Computed values

tetragonal Ga2Ni3Mo4 (space group I4/mmm, tetragonal); PBE; net moment 0.00 μB per atom
tetragonal W2Fe2Sr3O12 (space group P-4, tetragonal); r²SCAN+U; net moment 0.00 μB per atom